compound & symmetry & system & method & remark & result \\
\hline
Ta6Fe7 & R-3m & - & optPBE-vdW & - & total magnetic moment per atom 0.69 Bohr magnetons per atom \\
Al4 Co1 Cu5(010) surface & #12 & 5.9 Å thick & r2SCAN meta-GGA & - & total magnetic moment per atom 0.14 Bohr magnetons per atom \\
Bi2 Hg1 Sn2 & #2 & - & GGA-PBEsol & - & mean atomic volume 28.3 A^3/atom \\
Au2 Br1 Cs2 I5 & #42 & - & SCAN & doubtful: it includes the strain energy of another functional's geometry & alloy formation enthalpy from the I4/mmm parent compounds CsAuBr3 and CsAuI3 0.751 meV atom⁻¹ \\
HfTa2MoC4 & C2/m & - & GGA-PBEsol & - & min. optical phonon freq. at Γ (imag. as negative) 63.78 cm-1 \\
Ir1 Ni5 & #189 & neutral Ir-site vacancy, 36 atoms/cell & GGA-PBEsol & - & electronic DOS in a window of about ±0.4 eV centered on the Fermi energy 1.557 states/eV per atom; spin polarization around the Fermi energy -45.21 %; total spin magnetic moment of the cell 23.07 μB; largest local magnetic moment (spin contribution) 0.777 μB \\
Co1 Fe1 Pt6 & #225 & - & HSE06 hybrid DFT & - & bulk modulus B 235 GPa \\
CrB-type MnB(100) surface & - & 4.4 Å thick & GGA-PBEsol & - & specific surface energy 3.93 J/m2 \\
Cu6 Ni1 Pt5(001) surface & #71 & 17.1 Å thick & r2SCAN meta-GGA & doubtful: a missing or small moment may come from starting with too little spin, or none & electronic DOS in a window of about ±0.2 eV centered on the Fermi energy 1.007 states/eV per atom \\
Ag1 Cu1 F6(11-20) surface & #148 & 10.5 Å thick & GGA-PBEsol & doubtful & largest local magnetic moment (spin contribution) 0.200 μB \\
Co2 Hf2 Ir1 & - & (100)-oriented film, approximately 10 Å thick, indexed in the ordered unit cell, with Fe on the outermost Co sites & GGA-PBEsol & - & total magnetic moment per atom 0.38 Bohr magnetons per atom \\
Sb1 Sc1 Se1 & #129 & - & GGA-PBEsol & - & electronic DOS in a window of about ±0.2 eV centered on the Fermi energy 0.403 states/eV per atom \\
La6SbBi2As3 & C2 & - & vdW-DF2 & - & electronic DOS in a window of about ±0.4 eV centered on the Fermi energy 0.193 states/eV per atom \\
C1 Cr1 N1 Ti1 & #99 & - & r2SCAN meta-GGA & - & electronic DOS in a window of about ±0.2 eV centered on the Fermi energy 0.356 states/eV per atom; spin polarization around the Fermi energy 44.20 %; largest local magnetic moment (spin contribution) 2.440 μB \\
Li2TlMnBr6 & P-1 & neutral Br vacancy (site 2 of 3), 30-atom cell, from the pure elements & PET-OMat-S (machine-learned potential) & - & defect formation energy 0.82 eV \\
Al1 Cu2(11-20) surface & #164 & 8.2 Å thick & PET-OMAD-S (machine-learned potential) & - & specific surface energy 1.32 J/m2 \\